Computed values

PtSi(100) on MnIr(110) / r2SCAN+rVV10 / separation work: 3.93 J/m^2 / shortest distance across the interface: 2.23 Å / Φ(PtSi) − Φ(MnIr): 0.256 eV
MgV2O6(10-1) on Y2SiO5(20-1) / r2SCAN+rVV10 / separation work: 1.09 J/m^2 / shortest distance across the interface: 1.85 Å / interface dipole potential step ΔV: 0.795 eV
AlGaAs (Al fraction 0.5)/Al0.9375Ga0.0625As0.75P0.25 heterojunction, pseudomorphic on Al0.5Ga0.5As(001) / HSE06 + spin-orbit coupling / ΔE_c (Al0.9375Ga0.0625As0.75P0.25 relative to Al0.5Ga0.5As): -0.360 eV / ΔE_v (Al0.5Ga0.5As relative to Al0.9375Ga0.0625As0.75P0.25): 0.330 eV / calculated band gap E_g of Al0.5Ga0.5As: 1.96 eV / calculated band gap E_g of Al0.9375Ga0.0625As0.75P0.25: 1.93 eV
Cmcm SnSe(010) on P63/mmc Na3P(0001) / r2SCAN+rVV10 / separation work: 0.561 J/m^2 / shortest distance across the interface: 2.63 Å / interface dipole potential step ΔV: 1.67 eV
amorphous Hf0.8B0.2O1.9 on GaN / dielectric-dependent PBE0 (remark: a learned potential made the glass) / calculated insulator band gap: 6.32 eV
Rb2PtC2(10-10) grown on ilmenite-type CaSnO3(10-14) / r2SCAN+rVV10 with HSE06 band edges / ΔE_v (Rb2PtC2 relative to CaSnO3): 4.67 eV / ΔE_c (Rb2PtC2 relative to CaSnO3): 1.35 eV
InGaSb (In fraction 0.9375)/InGaSb (In fraction 0.8125) heterojunction, pseudomorphic on In0.8125Ga0.1875Sb(001) / HSE06 + spin-orbit coupling / ΔE_c (In0.8125Ga0.1875Sb relative to In0.9375Ga0.0625Sb): -0.0167 eV / ΔE_v (In0.9375Ga0.0625Sb relative to In0.8125Ga0.1875Sb): 0.0266 eV / calculated band gap E_g of In0.9375Ga0.0625Sb: 0.0766 eV / calculated band gap E_g of In0.8125Ga0.1875Sb: 0.0865 eV
In0.4375Ga0.5625As0.75P0.25/In0.875Al0.0625Ga0.0625As heterojunction, pseudomorphic on In0.375Al0.625As(001) / HSE06 + spin-orbit coupling / ΔE_c (In0.875Al0.0625Ga0.0625As relative to In0.4375Ga0.5625As0.75P0.25): -0.257 eV / ΔE_v (In0.4375Ga0.5625As0.75P0.25 relative to In0.875Al0.0625Ga0.0625As): -0.188 eV / calculated band gap E_g of In0.4375Ga0.5625As0.75P0.25: 0.935 eV / calculated band gap E_g of In0.875Al0.0625Ga0.0625As: 0.490 eV
TiSi(001) on LaCuO2(01-12) / r2SCAN+rVV10 / shortest distance across the interface: 1.82 Å / interface dipole potential step ΔV: 1.18 eV
cubic ZnS(100) on Rb2Se3(010) / r2SCAN+rVV10 / separation work: 0.588 J/m^2 / shortest distance across the interface: 2.39 Å / interface dipole potential step ΔV: 1.69 eV
P-3m1 SrMg2Bi2(10-11) on I-42m Zr3GeO8(103) / r2SCAN+rVV10 / separation work: 1.78 J/m^2 / shortest distance across the interface: 1.95 Å / interface dipole potential step ΔV: -1.18 eV
GaAs/GaAsSb (Sb fraction 0.25) heterojunction, pseudomorphic on GaAs(001) / HSE06 + spin-orbit coupling / ΔE_c (GaAs0.75Sb0.25 relative to GaAs): 0.0212 eV / ΔE_v (GaAs relative to GaAs0.75Sb0.25): -0.384 eV / calculated band gap E_g of GaAs: 1.30 eV / calculated band gap E_g of GaAs0.75Sb0.25: 0.941 eV
ZnF2(100) on Na2HgO2(001) / r2SCAN+rVV10 / separation work: 0.241 J/m^2 / shortest distance across the interface: 2.46 Å / interface dipole potential step ΔV: 0.834 eV
RbYS2(11-20) grown on SrTiO3(100) / r2SCAN+rVV10 with HSE06 band edges / ΔE_v (RbYS2 relative to SrTiO3): 1.47 eV / ΔE_c (RbYS2 relative to SrTiO3): 1.36 eV
Fm-3m TiN(100) on Pm-3m Na3OCl(100), fit 2 / r2SCAN+rVV10 with HSE06 band edges (remark: this method failed a lab check: a barrier's change between two metals on one substrate) / Schottky barrier height for electrons: 0.107 eV / Schottky barrier height for holes: 3.55 eV
LiZnP(110) on CaO(100) / r2SCAN+rVV10 / separation work: 0.729 J/m^2 / shortest distance across the interface: 1.86 Å / interface dipole potential step ΔV: 1.63 eV